(101)-oriented alpha-cristobalite SiO₂ with 4.9 Q3 Si-OH surface sites per nm², band of the torsion of OH bonded to Si (one mode per cell) at the reacting site after the step O-H* + HfBr4 → O-HfBr3* + HBr, 1.6 nm² surface cell by r²SCAN+rVV10 (remark: such values missed their lab check in r2SCAN+rVV10; the product may have lower forms) → band position (harmonic approximation) 491 cm⁻¹, harmonic band position after H → D exchange 353 cm⁻¹
the second transition state in the aqueous oxidation of the Si-H bond of Si(GeH3)(OH)2-H (a cluster model of SiGe) by H2O2, 3 further explicit waters, etchant at 1 mol/L, multistep oxidation; at this point: H-O forms, Si-H breaks, O-O breaks and H transfer by B3LYP-D4/C-PCM → Si(central)–H(leaving) bond length 1.589 Å, magnitude of the imaginary vibrational frequency 597 cm⁻¹
2H-molybdenum diselenide, substitutional zirconium impurity at the molybdenum site by r²SCAN+rVV10 with HSE06 band edges → lowest charge state that is stable -2 e
silicon-doped monoclinic HfO₂, S.G. P21/c, 6.25% cation-site doping, 1.56% of O sites vacant and uncompensated, stress-free, Hf₃₀Si₂O₆₃ SQS supercell, one configuration by r²SCAN+rVV10 (remark: not checked against measurements) → bulk modulus K (VRH) 206 GPa, polycrystalline shear modulus in the Hill approximation 94 GPa
monoclinic HfO₂, space group P21/c, with Si substituted on 6.25% of the cation sublattice, εxx = εyy = +1% referred to the polar phase's (001) plane, this phase's own lowest-energy orientation, one SQS realization, Hf₃₀Si₂O₆₄ by r²SCAN+rVV10 (remark: not checked against measurements; the polar phase is strongly distorted) → total energy relative to the ferroelectric orthorhombic (Pca2_1) film -44.0 meV per formula unit
AlOF in amorphous form, ligand transfer F* + Hacac → acac* + HF, which hands acac to a top Al atom (originally bonded to 4 F and 2 O), 1.39 nm² supercell by ωB97M-V//r²SCAN+rVV10 (remark: r2SCAN+rVV10 missed its lab check on barriers; a higher saddle may lie on the way; a lower path may exist; one site of one small amorphous model; other bonds change too; the barrier may be largely the molecule's release from another site; the starting site has a lower form) → barrier for the reverse step, starting from the adsorbed products 0.13 eV
the reaction CH3C(O)CHC(CH2)O* + O* → CH2C(O)CHC(CH2)O* + OH* on Ru(10-15) by RPBE//rev-vdW-DF2 (remark: not checked against measurements) → reaction energy with each species adsorbed separately -0.11 eV
In-Ga-Zn oxide (amorphous, 1:3:2 metal atomic ratio), O atom (bonded to 1 In and 2 Ga; 3.92 Å from the defect) at an O vacancy holding two H (charge +2; as one H on metal and a hydroxyl; the missing O was bonded to 1 In, 1 Ga and 2 Zn; nearest metals Ga at 1.7 Å, Zn at 2.1 Å, Zn at 2.3 Å, In at 2.8 Å and Ga at 3.5 Å) by DFT-r2SCAN (remark: such values missed their lab check; a learned potential made the glass) → nuclear quadrupole coupling constant C_Q of ¹⁷O 5.04 MHz, EFG tensor asymmetry 0.53
AlMe2Cl adsorbed on hydroxylated monoclinic ZrO2(-111), with 2.3 terminal OH, 2.3 bridging OH and 2.3 H2O per nm², molecular adsorption, coverage 0.75 nm⁻² by r²SCAN+rVV10 (remark: not checked against measurements; a bond of the surface opens) → adsorption energy relative to ½ [AlMe2Cl]2 -1.55 eV
gas-phase reaction GaMe2(NEt2) → GaMe2 + NEt2 by a collision-limit estimate on ωB97M(2)//PBE0-D3(BJ) (remark: not checked against measurements) → log10 k∞ (s⁻¹), upper bound, 200 °C -17.7, log10 k∞ (s⁻¹), upper bound, 300 °C -11.2, log10 k∞ (s⁻¹), upper bound, 400 °C -6.6
HfO₂(1̄11) (monoclinic, hydroxylated, 2.3 terminal OH nm⁻² + 2.3 bridging OH nm⁻²), Cl atom (in Cl4Ta; bonded to Ta, and to Hf of the surface; Cl-Ta 2.49 Å, Cl-surface Hf 2.59 Å) of the adsorbed product of the step O-H* + TaCl5 → O-TaCl4* + HCl, areal coverage of 0.76 per square nanometer by HSE06 ΔSCF on r²SCAN+rVV10 geometries (remark: not checked against measurements; the product may have lower forms) → Cl 2p3/2 CLS w.r.t. site-averaged Ta-bound Cl in TaCl₅(g) -1.85 eV
the gas-phase reaction Ni(Me-amd)2 → Ni(Me-amd)(CH3) + CH3NCNCH3, Me-amd: N,N'-dimethylacetamidinate by r²SCAN-D4//PBE0-D3(BJ) (remark: the same calculation in ωB97M-V missed its lab check on main-group barriers; the saddle lies below the separated products; a bond opens before this saddle, over an unknown barrier; the products need a change of spin) → enthalpy barrier at 298 K for one step 190.6 kJ/mol
amorphous Al2O3 with 7.2 OH per nm², reaction [C6H13S]* + MoCl5 → Cl* + [C6H13S]MoCl4 at a full inhibitor layer of hexanethiol (bound by HexSH + OH* → C6H13S* + H2O; 4.5 per nm²), less one molecule per cell,, 1.11 nm² cell by optB88-vdW//r²SCAN+rVV10 (remark: not checked against measurements; one patch of a glass that a learned potential made; the separated products may be too high; the slab has a lower form) → overall reaction energy, separated reactants to separated products 0.23 eV
tetragonal (P42/nmc) Hf0.5Zr0.5O2 with Lu on 12.5% of the cation sites and compensating vacancies on 3.12% of the O sites, stress-free, one quasi-random Hf14Zr14Lu4O62 cell by r²SCAN+rVV10 (remark: not checked against measurements) → ⟨ε∞⟩ 4.82
the reaction CO* → C* + O* on Ir(211) precovered with 3.7 O per nm², 1.09 nm² cell by rev-vdW-DF2 → dTS(C-O), breaking bond 2.09 Å, magnitude of the imaginary frequency at the transition state in the rigid-slab approximation 235 cm⁻¹, transition-state net Bader charge of the adsorbate -1.02 e, change in forward activation energy on including zero-point energy -0.07 eV
In-Ga-Zn oxide (amorphous, 1:3:6 metal atomic ratio), O atom (bonded to 1 In, 1 Ga and 1 Zn; 2.85 Å from the defect) at an O vacancy holding one H (charge +1; as H on metal; the missing O was bonded to 1 Ga and 3 Zn; nearest metals Ga at 1.7 Å, Zn at 2.1 Å, Zn at 2.4 Å, Zn at 2.8 Å and Zn at 3.3 Å) by LAK on r²SCAN geometries (remark: such values missed their lab check; a learned potential made the glass) → nuclear quadrupole coupling constant C_Q of ¹⁷O 5.28 MHz
P42/mnm phase of SnO₂ containing 1.7×10²¹ chlorine atoms per cm³ in place of 3.12% of its oxygen atoms, periodically repeated neutral impurities of C2v symmetry, r2SCAN lattice of the pure host, spin-orbit coupling not included by DFT-r2SCAN (remark: not checked against measurements; another form is close in energy, and other methods may prefer it) → EF relative to the CB edge (undoped host, rigid bands, equal number of added electrons) 1.580 eV, N(EF) of the undoped host with rigid bands filled to the same electron concentration 2.3e+21 per eV per cm³
amorphous form of Ga₂O₃, Ga atom (neighbours O at 1.82, 1.86 and 1.93 Å; nearest metal Ga at 2.78 Å; 1.76 Å from the defect) with the most spin in its sphere at an O vacancy (charge +1; the missing O was bonded to 2 Ga; nearest metals Ga at 1.8 Å, Ga at 1.9 Å, Ga at 2.6 Å, Ga at 3.6 Å and Ga at 3.6 Å) by LAK on r²SCAN geometries (remark: a learned potential made the glass; the structure isn't a minimum in HSE06; this form is never the stable one in HSE06) → local s spin magnetization inside the PAW sphere 0.108 electrons, np↑ − np↓ within the atomic PAW sphere 0.117 electrons, d spin density integrated over the atom's PAW sphere 0.002 electrons
gas-phase dissociation SiCl(OMe)2 → Si(OMe)2 + Cl by PBE0-D3(BJ)//ωB97X-D3(BJ) (remark: not checked against measurements) → BDE at 0 K 2.89 eV
interstitial C near the interface of SiO2 on the polar faces of 4H-SiC, 0.9 Å into the amorphous SiO2 from interface 2, the C face, (000-1), of 4H-SiC against SiO2, bonded to 2 O + 1 Si at charge +1, bonded to 2 O + 2 Si at charge -2, Fermi level at the VBM of 4H-SiC, against graphite by DFT-HSE06 (remark: one site in one model; includes a wider rearrangement of the stack; the defect moves or rebonds away from this site; not checked against measurements) → E_form(q = +1) 2.54 eV
SiCl₃F* -> SiCl₃* + F* on RhSi(011) with the MnP structure, Si-terminated, in the b < a < c setting by RPBE//rev-vdW-DF2 (remark: further bonds break past the saddle) → transition-state energy relative to the gas-phase reactant 1.53 eV
reactant complex of the gas-phase reaction Mo(MeCp)(CO)(NO) + HOSiH2OSiH2OH → MoH(OSiH2OSiH2OH)(MeCp)(CO)(NO), singlet; second reactant: a molecular model of a pair of neighbouring silanols; surface modeled: silica by PBE0-D3(BJ)//ωB97X-D3(BJ) (remark: not checked against measurements) → H(298 K) − ΣH(free reactants, 298 K) -180.0 kJ/mol
gas-phase reaction AlF3(C2H4) → AlF3 + C2H4 by a collision-limit estimate on CCSD(T)//PBE0-D3(BJ) (remark: not checked against measurements) → log10 k∞ (s⁻¹), upper bound, 200 °C 9.7, log10 k∞ (s⁻¹), upper bound, 300 °C 10.9, log10 k∞ (s⁻¹), upper bound, 400 °C 11.7
bare Ru(0001) versus methylated amorphous SiO₂ (a model of SiOCH), with 2.8 Si-CH₃ and 1.4 OH per nm², initial uptake of (2,4-dimethylpentadienyl)(ethylcyclopentadienyl)ruthenium after the inhibitor aniline (100 Pa; a full layer wherever it stays), under 10 Pa of precursor by transition-state theory on rev-vdW-DF2//r²SCAN+rVV10 (no better than guessing on published processes) (remark: this method missed its lab check on sticking probabilities; first steps on ideal surfaces, not a film's selectivity; one patch of a glass that a learned potential made; the limits are for a further step that takes 1 s or no time; the slab may have a lower form; this approach missed its lab check on selectivity; uptake on Ru(0001) may be too high; uptake on SiOCH is rough) → lower limit of log10 of the uptake-rate ratio Ru(0001)/SiOCH at 150 °C 11.8, log10(uptake rate on Ru(0001) / uptake rate on SiOCH) at 150 °C, upper limit 13.2
2H-MoS2 (P63/mmc) with As on 1% of the S sites (3.7×10²⁰ cm⁻³), bulk layered crystal, periodic array of neutral dopants, at the undoped r2SCAN+rVV10 lattice, no spin-orbit coupling by TASK on r²SCAN+rVV10 geometries (remark: not checked against measurements) → hole Fermi energy measured down from the top of the valence band 0.236 eV, distance of the Fermi level below the bottom of the conduction band 1.426 eV
a-InGaZnO₄ (low density, 4.75 g/cc), O atom (of a hydroxyl; neighbours Ga at 1.88 Å (which has 4 O), In at 2.14 Å (5 O); H at 1.002 Å; 1.0 Å from the defect) at interstitial H (charge -1; as a hydroxyl; nearest metals Ga at 2.4 Å, Zn at 2.7 Å, In at 2.7 Å, In at 2.9 Å and Ga at 2.9 Å) by LAK on r²SCAN geometries (remark: such values missed their lab check; a learned potential made the glass; it may ionize in a larger cell; metals trap two of the electrons, and in HSE06 such forms are almost never as stable as charge +1) → nuclear quadrupole coupling constant C_Q of ¹⁷O 6.32 MHz, EFG tensor asymmetry 0.40
Mo(110) with a terrace I coverage of 3.6 nm⁻², etch step *MoI3 + *I → MoI4(g) (the Mo is an adatom, and takes I from the terrace), 1.12 nm² supercell by rev-vdW-DF2//r²SCAN+rVV10 (remark: not checked against measurements) → ΔEr for forming the adsorbed products, before they desorb -0.04 eV
MeOH adsorbed on Si(111), with one Cl on each top Si atom, molecular adsorption, coverage 0.87 nm⁻² by RPBE-D3//r²SCAN+rVV10 (remark: not checked against measurements) → energy of adsorption, negative when adsorption is favorable -0.20 eV
reaction of adsorbed Si₂H₆ with adsorbed F to form adsorbed SiH₃SiH₂ and adsorbed HF on the Si-terminated (112) surface of MoSi₂ in the tetragonal structure by harmonic transition-state theory on RPBE//rev-vdW-DF2 (remark: a lower path, on which other bonds change too, may exist) → log10 k_fwd (s⁻¹ per site, unit coverages) at 200 °C -8.4, log10 k_fwd (s⁻¹ per site, unit coverages) at 300 °C -4.8, log10 k_fwd (s⁻¹ per site, unit coverages) at 400 °C -2.3, log10 of the backward rate constant in site⁻¹ s⁻¹ at 300 °C and unit coverages 1.3
one Ag atom on free-standing pristine monolayer 1H-MoS2, at 6% biaxial tension by HSE06+rVV10 on r²SCAN+rVV10 geometries (remark: not checked against measurements) → activation energy for penetration of the sheet from the site where it lands 2.32 eV
the aqueous cleavage of the Ge-Si bond of Ge(SiH3)(OH)2-SiH3 (a cluster model of SiGe) by OH⁻ with N(CH3)4⁺, 3 further explicit waters, etchant at 1 mol/L, its parts already together, associative path by ωB97M-V/C-PCM//B3LYP-D4 (remark: this method missed its lab check; ωB97M-V's barriers for Ge and SiGe are far above those from measured etch rates) → Δ‡G at 25 °C (greatest increase from the reactants or any preceding local minimum) 62.0 kJ/mol, log10 of the per-bond transition state theory rate in s⁻¹ at 25 °C with 1 M preformed etchant complex 1.9
cleavage of fluorine from surface-bound WO₂F₂, with WO₂F and F both staying adsorbed, on tetragonal WSi₂(112) terminated by silicon by harmonic transition-state theory on optB88-vdW//rev-vdW-DF2 (remark: the same calculation in rev-vdW-DF2 missed its lab check on barriers; the barrier may be too low, as DFT didn't follow the whole path) → lg(k_fwd/s⁻¹) at 200 °C 8.5, lg(k_fwd/s⁻¹) at 300 °C 9.2, lg(k_fwd/s⁻¹) at 400 °C 9.7, log10 of the backward rate constant in site⁻¹ s⁻¹ at 300 °C and unit coverages 2.4, log₁₀ of the surface reaction probability per collision from the gas phase at 300 °C 0.0